DFT results

gas-phase reaction InCl2(NEtMe) → InCl2(NHMe) + C2H4
functional: CCSD(T)//ωB97M-V
remark: not checked against measurements
HTS − H_reactants at 298 K, single step: 268.5 kJ mol⁻¹

amorphous Si3N4 with surface densities of 4.3 NH2 and 4.3 NH per nm², reaction [C2H3O2]* + Ru(cymene)(chd) → [C2H3O2]Ru(cymene)* + chd (Ru(cymene)(chd) = (1,3-cyclohexadiene)(p-cymene)ruthenium) at a full inhibitor layer of acetic acid (bound by AcOH + NH2* → C2H3O2* + NH3; 4.3 per nm²), less one molecule per cell,, 1.16 nm² supercell
functional: HSE06-D3(BJ)//r2SCAN+rVV10
remark: not checked against measurements; from a constrained structure, not a true saddle; its edge-sharing tetrahedra may be unusually reactive; one patch of a glass that a learned potential made; the slab has a lower form; the true top may be higher
transition-state energy referenced to the reactants at infinite separation: 2.32 eV
ΔE‡ (from the adsorbed state): 3.36 eV

an isolated pair of neutral Mg and Sr atoms, lowest electronic state found, positive if the Sr end is positive
functional: scalar-relativistic r2SCAN
dipole moment μ at an interatomic distance of 1.1 Å: 4.80 D
dipole moment μ at an interatomic distance of 1.2 Å: 4.98 D
dipole moment μ at an interatomic distance of 1.3 Å: 4.94 D
dipole moment μ at an interatomic distance of 1.4 Å: 5.02 D
dipole moment μ at an interatomic distance of 1.5 Å: 5.18 D
dipole moment μ at an interatomic distance of 1.6 Å: 5.36 D

aqueous reaction H3PO4 + H6O9Si3 (SMILES O[Si]1(O)O[Si](O)(O)O[Si](O)(O)O1) → Si(OH)2(OP(O)(OH)2)(OSi(OH)2(OSi(OH)3)), purely implicit solvation in pure water, undissociated molecules at 1 M
functional: LC-ωPBE-D3(BJ)/SMD//B3LYP-D4
remark: checked against only a few measurements
free-energy change ΔG from reactants to products at 25 °C: 4.7 kJ mol⁻¹